DFT results

HfTaTe₄ [P3̄m1] by r2SCAN+D3(BJ) → electronic DOS in a window of about ±0.4 eV centered on the Fermi energy 0.411 states/eV per atom
HfTiN2 [P4/mmm], neutral N interstitial, 32-atom cell by PBEsol → electronic DOS in a window of about ±0.4 eV centered on the Fermi energy 0.353 states/eV per atom
In₃NAs₂ [P3m1], S substitutional on As (site 2 of 2), with 25% sulfur by PBEsol → electronic DOS in a window of about ±0.4 eV centered on the Fermi energy 0.217 states/eV per atom
α-calcium metal by PBEsol → electronic DOS in a window of about ±0.4 eV centered on the Fermi energy 1.169 states/eV per atom, intraband plasma frequency ωp (isotropic average) 4.087 eV, ρ0λ averaged over transport directions 11.87 10⁻¹⁶ Ω m²
Zr₂TiNb₃ [P6̄m2] by LDA → electronic DOS in a window of about ±0.4 eV centered on the Fermi energy 1.374 states/eV per atom
TaSnSe₄ [P3̄m1], In substitutional on Ta, 1/4 substitution by rev-vdW-DF2 → electronic DOS in a window of about ±0.4 eV centered on the Fermi energy 0.263 states/eV per atom
titanium aluminium carbide 312 MAX phase, Si substitutional on C, 1/16 substitution by PBE → electronic DOS in a window of about ±0.4 eV centered on the Fermi energy 0.350 states/eV per atom
NiSc [P4/mmm], Pt substitutional on Ni, 6.25% Pt-doped, under +3% (001) epitaxial strain by rev-vdW-DF2 → electronic DOS in a window of about ±0.4 eV centered on the Fermi energy 0.722 states/eV per atom
Si₂CGe [P3m1], neutral Ge-on-Si antisite (4-fold site), 36 atoms/cell by r²SCAN → electronic DOS in a window of about ±0.4 eV centered on the Fermi energy 0.161 states/eV per atom
NiAs-type PtBi [P63/mmc], neutral Pt vacancy, 48-atom cell by PBEsol (remark: doubtful) → electronic DOS in a window of about ±0.4 eV centered on the Fermi energy 0.566 states/eV per atom
CsRbOs₄O₁₂ [I4̄m2], neutral vacancy on the Os sublattice, 36 atoms/cell by PBEsol → electronic DOS in a window of about ±0.4 eV centered on the Fermi energy 0.429 states/eV per atom
LiCdPtSn [F4̄3m] by LDA → electronic DOS in a window of about ±0.4 eV centered on the Fermi energy 0.254 states/eV per atom
YSc5N6 [P-3m1] by LDA → electronic DOS in a window of about ±0.4 eV centered on the Fermi energy 0.044 states/eV per atom
ThNi₂P₂ [P4/nmm], Ba substitutional on Th, with 12.5% barium by r²SCAN → electronic DOS in a window of about ±0.4 eV centered on the Fermi energy 0.393 states/eV per atom
cubic Laves phase NaAu₂, Zn substitutional on Au, 1/16 substitution by PBE (remark: doubtful: the k-mesh, or the interpolation on it, may be too coarse) → electronic DOS in a window of about ±0.4 eV centered on the Fermi energy 0.263 states/eV per atom
PtAuSn₃Ge₅ [P1] by PBE → electronic DOS in a window of about ±0.4 eV centered on the Fermi energy 0.373 states/eV per atom